Calculated properties

Compound  Case  Theory  Remark  Change in zero-point energy on sublimation [kJ/mol]
solid Zn(C8H14NO)2 (C8H14NO has SMILES CC([O-])=CC(C)=NC(C)C)  molecular crystal, space group Iba2, 4 formula units per primitive cell  rev-vdW-DF2  this method missed its lab check on differences between like compounds  -5.1